{"formula": "amorphous phase of In-Ga-Zn-O with 3:1:1 cation stoichiometry", "case": "In atom (bonded to 4 O; 3.79 Å from the defect) at interstitial H (charge +1; as a hydroxyl; nearest metals In at 2.6 Å, In at 2.6 Å, In at 3.0 Å, Ga at 3.2 Å and In at 3.8 Å)", "xc": "HSE06 on r2SCAN geometries", "remark": "such values missed their lab check, which had only other elements; a learned potential made the glass", "C_Q(¹¹⁵In) [MHz]": 213}
{"formula": "amorphous phase of In-Ga-Zn-O with 4:1:1 cation stoichiometry", "case": "In atom (neighbours O at 2.07, 2.11, 2.16 and 2.21 Å; H at 1.80 Å; nearest metal Ga at 3.03 Å; 1.6 Å from the defect) at an O vacancy holding two H (charge +2; as one H on metal and a hydroxyl; the missing O was bonded to 2 In, 1 Ga and 1 Zn; nearest metals In at 1.6 Å, Ga at 2.4 Å, In at 2.5 Å, Zn at 2.8 Å and In at 3.7 Å)", "xc": "LAK on r2SCAN geometries", "remark": "such values missed their lab check, which had only other elements; a learned potential made the glass", "C_Q(¹¹⁵In) [MHz]": -187, "η (EFG)": 0.48}
{"formula": "amorphous phase of In-Ga-Zn-O with 5:1:3 cation stoichiometry", "case": "In atom (bonded to 6 O at 2.09 to 2.37 Å), defect-free, melt-quenched sample 4", "xc": "LAK on r2SCAN geometries", "remark": "such values missed their lab check, which had only other elements; a learned potential made the glass", "C_Q(¹¹⁵In) [MHz]": 231}
{"formula": "amorphous In-Ga-Zn oxide (In:Ga:Zn = 2:1:1)", "case": "In atom (bonded to 5 O; 2.75 Å from the defect) at interstitial H (charge -1; as a hydroxyl; nearest metals Ga at 2.4 Å, In at 2.7 Å, In at 2.7 Å, In at 2.8 Å and In at 2.8 Å)", "xc": "LAK on r2SCAN geometries", "remark": "such values missed their lab check, which had only other elements; a learned potential made the glass; metals trap two of the electrons, and in HSE06 such forms are almost never as stable as charge +1; the sign means little, as η is near 1", "C_Q(¹¹⁵In) [MHz]": 250}